(111) surface of silicon with one H atop every top-layer Si atom, etch step (*Si)SiF3 + HCl(g) → *SiH + SiClF3(g) (HCl breaking the last Si-Si back bond; once the site has reacted with 2 HF), 1.15 nm² cell by rev-vdW-DF2//r²SCAN+rVV10 (remark: not checked against measurements) → adsorption energy before reaction (negative if bound) -0.19 eV, reaction energy (from the separated reactants to the separated products, at the best site found) -1.08 eV
SiO<sub>2</sub>(101) surface (α-cristobalite) bearing 4.9 OH/nm² as single silanols, reaction O-H* + Cu(dmap)2 → O-Cu(dmap)* + Hdmap (first ligand exchange; dmap = 1-dimethylamino-2-propoxo), 1.63 nm² cell by r²SCAN+rVV10 (remark: not checked against measurements) → adsorption energy before reaction (negative if bound) -1.93 eV, reaction energy (from the separated reactants to the separated products) -0.30 eV, reaction energy (from the separated reactants to the separated products, at the best site found) -0.60 eV, reaction energy (from the separated reactants to the adsorbed products, before desorption) -1.86 eV, desorption energy of the gaseous product 1.56 eV
Si<sub>0.5</sub>Ge<sub>0.5</sub>(100)-(2×1) slab whose dimer atoms each carry one H, reaction Si-H* + SiMe3(NMe2) → Si-SiMe3* + HNMe2 (ligand exchange on a hydrogen-ended surface), 1.22 nm² cell by RPBE//r²SCAN+rVV10 (remark: not checked against measurements; one random arrangement of the alloy) → adsorption energy before reaction (negative if bound) 0.35 eV, reaction energy (from the separated reactants to the separated products) 0.33 eV, reaction energy (from the separated reactants to the adsorbed products, before desorption) 0.55 eV, desorption energy of the gaseous product -0.22 eV